Computed values

9R-RuBaO$_{3}$ (R$\bar{3}$m), Ca on the Ba site (site 2 of 2), 1-in-6 replacement
functional: DFT-LDA
remark: doubtful: it includes the strain energy of another functional's geometry
substitution energy E$_{sub}$: 0.99 eV

Rb$_{3}$OI (P6$_{3}$/mmc), neutral vacancy on the Rb sublattice, 30-atom host supercell
functional: DD-r2SCANH
remark: doubtful
theoretical width of the largest electronic gap close to E$_{F}$: 2.505 eV

Cu$_{3}$Ca$_{2}$ (P$\bar{3}$m1)
functional: vdW-DF-cx
bulk modulus B: 43 GPa

YTe$_{2}$(100) surface (P4/nmm), 15.3 Å thin film
functional: DFT (PBEsol)
electron work function: 4.73 eV

ZrHf$_{2}$O (Pnna)
functional: DFT (PBEsol)
Debye temperature (elastic): 357.4 K

NbTaK$_{2}$O$_{6}$ (Cm), Ti on the Nb site, 1-in-4 replacement
functional: DFT (PBEsol)
theoretical width of the largest electronic gap close to E$_{F}$: 2.052 eV
theoretical E$_{LUMO}$ − E$_{HOMO}$: 0.000 eV
observed: undoped KTa0.5Nb0.5O3 (alloy): band gap = 3.6 eV

Ti$_{2}$Zr$_{5}$N$_{7}$ (I4/mmm)
functional: PET-MAD-S 1.6 (machine-learned potential)
isotropic shear modulus μ (Hill approximation): 135.0 GPa
VRH Young's modulus: 335.4 GPa
elastic tensor component C$_{11}$: 395.5 GPa
elastic tensor component C$_{12}$: 188.6 GPa
elastic tensor component C$_{13}$: 82.89 GPa
elastic tensor component C$_{33}$: 453.8 GPa

SO$_{3}$ (P2$_{1}$/c), Cu on the S site, 12.5% Cu doping
functional: r2SCAN+rVV10
unit-cell edge length a: 5.854 Å
lattice constant b: 4.153 Å
c-axis lattice parameter: 8.985 Å
⟨d⟩ from the doped site to its 2 NNs: 1.707 Å
change in average atomic volume: 0.423 %

Mg2Zn4Se3Te3 (Cm), Sb substituting for Te (next to 4 Zn), 1 in 9
functional: hybrid DFT (HSE06)
remark: doubtful
substitution energy E$_{sub}$: 2.06 eV

Hf4ZrSe10 (C2/m), sheet, 2 layers
functional: rev-vdW-DF2
IP: 5.67 eV

Pd$_{2}$CoFeP$_{2}$ (P$\bar{4}$m2), Ag on the Pd site, 1-in-8 replacement
functional: DFT (PBEsol)
N(E) within ~0.4 eV of E$_{F}$: 0.558 states/eV per atom

PtPdGe(11$\bar{2}$0) surface (P3m1), 4.1 Å thin film
functional: DFT (PBEsol)
surface energy per unit area: 1.49 J/m^2

PdBi$_{2}$(110) surface (Fm$\bar{3}$m), 7.2 Å thin film
functional: PET-MAD-S 1.6 (machine-learned potential)
surface energy per unit area: 0.45 J/m^2

SnPbAg$_{2}$Cl$_{6}$ (R3), neutral vacancy on the Cl sublattice (site 1 of 2), 30-atom host supercell
functional: DFT (PBEsol)
net spin magnetic moment per cell: 1 μ_B
largest local spin magnetic moment μ$_{spin}$: 0.106 μ_B

BiSc$_{2}$Se (R3m)
functional: PET-OMAD-S (machine-learned potential)
isotropic shear modulus μ (Hill approximation): 31.44 GPa
VRH Young's modulus: 82.57 GPa
elastic tensor component C$_{11}$: 100.5 GPa
elastic tensor component C$_{12}$: 43.39 GPa
elastic tensor component C$_{13}$: 69.85 GPa
elastic tensor component C$_{33}$: 111.9 GPa

stannite CdCu$_{2}$SiTe$_{4}$, Hf on the Cd site, 1-in-4 replacement
functional: DFT (PBEsol)
substitution energy E$_{sub}$: 1.03 eV

VTa$_{4}$Ti$_{3}$C$_{4}$ (P3m1), Nb on the Ti site (site 1 of 3), 1-in-12 replacement
functional: hybrid DFT (HSE06)
N(E) within ~0.4 eV of E$_{F}$: 0.416 states/eV per atom

SnAg$_{4}$La$_{5}$(101) surface (P4/mmm), 14.6 Å thin film
functional: r2SCAN+SOC
theoretical energy gap: 0.00 eV

Ca3Ag2 (P4/mbm), (100) surface, 8.0 Å film
functional: DFT (r2SCAN)
remark: doubtful
N(E) within ~0.2 eV of E$_{F}$: 0.831 states/eV per atom

GaY$_{4}$TeSe$_{2}$ (P2/m)
functional: DFT-LDA
N(E) within ~0.4 eV of E$_{F}$: 0.391 states/eV per atom

Ni$_{2}$Ta$_{2}$GeSi (Pmc2$_{1}$), As on the Si site, 1-in-4 replacement
functional: DFT (r2SCAN)
unit-cell edge length a: 3.702 Å
lattice constant b: 7.113 Å
c-axis lattice parameter: 6.245 Å
⟨d⟩ from the doped site to its 9 NNs: 2.538 Å
change in average atomic volume: 0.652 %

Mg2La8In (C2/m)
functional: SOGGA
N(E) within ~0.4 eV of E$_{F}$: 1.196 states/eV per atom

Zn5S3Se2 (Imm2), (100) surface, 3.9 Å film
functional: hybrid DFT (HSE06)
theoretical smallest valence-to-conduction band gap at the same k-point: 3.774 eV

HfTi4C2N3 (R3m)
functional: DFT (r2SCAN)
N(E) within ~0.4 eV of E$_{F}$: 0.328 states/eV per atom